DFT results

We ran r²SCAN on ReMn<sub>2</sub>B [No. 63] and found that its formation enthalpy is -0.25 eV per atom.
When the (103) surface of Hf2TiN [Immm] is calculated with r²SCAN, the hydrogen adsorption energy calculated with the r²SCAN functional is -0.94 eV, the sulfur adsorption energy calculated with the r²SCAN functional is -4.02 eV and the r2SCAN-calculated ΔΔE_ads(H − S) is 3.08 eV.
When HfSnO4 [P2/c] is calculated with r2SCAN+rVV10, the calculated electronic band gap is 4.15 eV.
When a (001) slab of LaFe<sub>2</sub>Al<sub>10</sub> [No. 63] is calculated with RPBE, the H adsorption energy (RPBE) is -0.45 eV, the ΔE_CH<sub>3</sub>* (RPBE) is 0.20 eV and the RPBE adsorption energy of H relative to that of CH<sub>3</sub> is -0.66 eV.
When CdBeS2 [Pna21] (carriers: holes) is calculated with HSE06 with spin-orbit coupling where it matters, at 300 K, the HSE06 hole DOS mass is 1.08 m0.
We ran r²SCAN on Cs7MgPd4I24 [Cm] and found that its crystal density is 4.86 g/cm3, its E<sub>hull</sub> (compound itself excluded from the hull) is 45 meV per atom, its cohesion energy is 2.37 eV per atom and its DOS(E<sub>F</sub>) is 0.08 per eV per atom.
We ran r2SCAN+rVV10 on the (210) surface of Ti3P-type Nb3Si [P42/n] and found that its surface energy is 2.78 J/m².
We ran the study of doping limits (r2SCAN+rVV10, against HSE06's band edges) on Ag<sub>2</sub>In<sub>2</sub>SiS<sub>6</sub> [No. 9] and found that its CBM energy minus n-type Fermi-level pinning energy is 0.26 eV.
When a (11-22) slab of Sc<sub>5</sub>Pb<sub>3</sub> [No. 193] is calculated with r²SCAN, the surface energy is 1.08 J/m².
We ran optB86b-vdW on LiHgPS<sub>4</sub> [No. 82] and found that its crystal density is 3.76 g/cm3 and its E<sub>hull</sub> (compound itself excluded from the hull) is 16 meV per atom.
When 6H-perovskite Ba<sub>3</sub>ZnRu<sub>2</sub>O<sub>9</sub> is calculated with r²SCAN, the magnetic moment per atom is 0.00 μ_B/atom.
When a (001) slab of Y<sub>2</sub>CoGa<sub>8</sub> [No. 123] (no spin) is calculated with r²SCAN, the surface energy is 0.81 J/m².
We ran r²SCAN on LiPd<sub>2</sub>Sn [No. 225] and found that its crystal density is 9.00 g/cm3, its E<sub>hull</sub> (compound itself excluded from the hull) is -50 meV per atom, its cohesion energy is 3.89 eV per atom and its DOS(E<sub>F</sub>) is 0.38 per eV per atom.
When YCr(BO<sub>3</sub>)<sub>2</sub> [No. 148] is calculated with HSE06, the calculated minimum vertical gap between the valence and conduction bands is 5.18 eV, the crystal density is 4.23 g/cm3 and the E<sub>hull</sub> (compound itself excluded from the hull) is 15 meV per atom.
When a CeCu2Si(1 3 1) slab [No. 63] is calculated with r²SCAN (remark: on (131), with the saddle 1.40 eV below the gas), the r2SCAN activation energy for CO<sub>2</sub> dissociation from the gas phase is 0.00 eV.
When the (111) surface of ZnSc2S4 [Fd-3m] is calculated with r²SCAN, the surface energy is 0.83 J/m².
As measured, TiO (phase not stated) has a work function of 4.7 eV (photoemission spectroscopy). We ran r2SCAN+rVV10, for its lowest face on TiO [P-62m] and found that its surface energy γ is 2.01 J/m² and its electron work function is 3.54 eV.
Measurements on CuGaTe2 (I-42d) find a band gap of 1.23 eV (chalcopyrite). When chalcopyrite CuGaTe<sub>2</sub> [No. 122] is calculated with HSE06, the calculated electronic band gap is 1.38 eV.
When Dy2Sn2O7 [Fd-3m] is calculated with HSE06 (remark: 4f levels left out), the calculated minimum vertical gap between the valence and conduction bands is 4.53 eV.
When AlSiTe [No. 166] is calculated with G0W0 from r2SCAN, the calculated electronic energy gap E<sub>g</sub> in the G0W0 approximation is 1.79 eV.
We ran HSE06 on Sr4V4O11 [C2/c] and found that its formation enthalpy is -2.85 eV per atom.
We ran the study of a defect (r2SCAN, against HSE06's band edges) on Mn on C's site in C [Fd-3m] and found that its defect formation enthalpy at mid-gap E<sub>F</sub> under the growth conditions most favourable to the defect is 7.27 eV.
We ran the study of a defect in HSE06 (with r2SCAN's lattice and size correction) on Fe on Zn's site in Zn2GeSiN4 [P21] and found that its HSE06 donor ionization energy is 2.46 eV and its deepest defect level from the nearest band edge (HSE06) is 1.73 eV.
We ran r2SCAN+rVV10 on a (100) slab of CdSiN<sub>2</sub> [No. 33] and found that its semilocal electron affinity χ = E<sub>vac</sub> − E<sub>C</sub> is 3.59 eV and its semilocal ionization energy is 5.59 eV.